Calculated properties

Task: estimate the DFT-HSE06 result for Cd₈O₂SeS₅ (Pm, monoclinic).
Answer: ΔE_mix vs. Pmn21 Cd₄OS₃ and Pmn21 Cd₄OSe₃ 0.277 meV atom⁻¹